With PBE, we obtain for the (001) surface of tetragonal WSi2 (I4/mmm) (15.7 Å film) a mean distance to the closest neighbouring atom of 2.588 Å, an extent of the slab's atomic coordinates along the surface normal of 14.32 Å and a closest atom–atom distance of 2.556 Å. With PBEsol, we obtain for the (1 1 0) face of chalcopyrite magnesium germanium phosphide (film 8.2 angstroms in thickness) a surface energy of 0.80 J/m^2. With AM05, we obtain for the neutral point defect V_Ru in ruthenium (periodic cell with 36 atoms) a DOS near E_F (about ±0.4 eV) of 0.833 states/eV per atom. Calculations on the (1 0 0) face of t-hafnium oxide (film 16.2 angstroms in thickness) with PW91 yield an IP of 5.84 eV. Calculations on a free-standing 2D crystal of WMoTe₄ (Cm, No. 8) (thickness 1 layer) with HSE06@PBE yield an E_vac − E_CBM of 3.22 eV. Calculations on a (001) film of Cu (about 11 Å thick, with Au for the outermost Cu) with PBE+D3(BJ) yield a work function Φ of 5.01 eV. With LDA+U, we obtain for the (010) surface of TaVO5 (P21/m) (9.3 Å film) (remark: doubtful: it includes the strain energy of another functional's geometry) a surface energy of 1.03 J/m^2. With HSEsol, we obtain for the point defect Sc_Al in Ag₂GaAlO₄ (P-3m1, No. 164) (1 in every 4 substituted) a calculated largest energy gap near the Fermi level of 2.232 eV and a calculated energy gap between occupied and unoccupied states of 2.232 eV. Calculations on LaY2LuO6 (P3m1) with SevenNet-l3i5 (machine-learned potential) yield an atomic volume of 14.3 Å3/atom. With PBEsol, we obtain for the (100) surface of HfZrO4 (Pmmn) (5.4 Å film) an E_vac − E_CBM of 2.17 eV. Calculations on InAlN₂ (I-42d, No. 122) with HSE06 yield a calculated energy gap of 2.58 eV. Experimentally, Al0.5In0.5N (alloy, wurtzite, P63mc) has an optical gap of 2.56 eV (film, sputtered on sapphire, degenerate n-type 10^20-10^21 cm-3, Burstein-Moss shifted). With PBEsol, we obtain for the (10-10) face of TiPdGe (P-62m, No. 189) (film 13.2 angstroms in thickness) (remark: doubtful) a DOS near E_F (about ±0.2 eV) of 0.522 states/eV per atom. Calculations on the (11-20) surface of SnGe (P3m1) (8.6 Å film, hydrogen-capped) with PBE yield an IP of 4.45 eV. Calculations on CdMnTe₂ (P3m1, No. 156) with PBE+U (remark: not the ground state) yield a directionally averaged hole effective mass (harmonic mean) of 0.213 m₀ and a maximum local spin moment of 4.507 Bohr magnetons. Calculations on a (10-10) film of TaMoN2 (about 7 Å thick) with PW91 yield a DOS near E_F (about ±0.2 eV) of 0.445 states/eV per atom. Calculations on the neutral point defect V_Mg (4-fold site) in Mg₂Sn₃O₈ (P6₃mc, No. 186) (periodic cell with 26 atoms) with HSE06@PBE yield a calculated energy gap between occupied and unoccupied states of 1.923 eV, a total spin magnetic moment of the cell of 2 Bohr magnetons and a maximum local spin moment of 0.371 Bohr magnetons. Calculations on a free-standing 2D crystal of InSbTe₃ (R3m, No. 160) (thickness 1 layer) with PBE+D3(BJ) yield a calculated energy gap of 0.29 eV. Calculations on the (11-20) face of wurtzite zinc sulfide (film 5.8 angstroms in thickness) with HSE06@PBE yield an E_vac − E_CBM of 3.22 eV. Measurements on ZnS (phase not stated) find an electron affinity of 3.9 eV (300 K). With optB88-vdW, we obtain for Ti₂MoWSi₈ (C222, No. 21) a DOS near E_F (about ±0.4 eV) of 0.360 states/eV per atom and an excess enthalpy over a mechanical mixture of F222 TiWSi₄ and F222 TiMoSi₄ of -0.166 meV per atom. With PBE+D3, we obtain for a free-standing 2D crystal of In₂SeS (P3m1, No. 156) (thickness of 4 layers) (remark: doubtful) an IP of 5.84 eV. With PBEsol, we obtain for rutile ZnF2 (P42/mnm) a unit-cell edge length a of 4.711 Å and a unit-cell edge length c of 3.133 Å. When it is measured, a = 4.715, c = 3.131 Å. With MS2, we obtain for Al3As2P (I-4m2) (remark: doubtful) an effective mass of electrons of 0.33 m₀. With PBEsol, we obtain for the point defect Hg_Ga in a sheet of GaAlO₃ (1 in every 7 substituted) a calculated largest energy gap near the Fermi level of 1.715 eV and a calculated energy gap between occupied and unoccupied states of 0.000 eV. With PET-MAD-S 1.6 (machine-learned potential), we obtain for CdHg₄STe₄ (Cm, No. 8) a polycrystalline shear modulus in the Voigt-Reuss-Hill approximation of 12.67 GPa, a Young's modulus (Voigt–Reuss–Hill average) of 34.42 GPa, a highest Γ-point phonon frequency of the simulation cell of 231.3 cm-1, an excess enthalpy over a mechanical mixture of Imm2 Hg₅STe₄ and Imm2 Cd₅STe₄ of 8.378 meV per atom, a Poisson's ratio (Hill) of 0.359 and a polycrystalline longitudinal elastic wave velocity v_l of 2.816 km s⁻¹.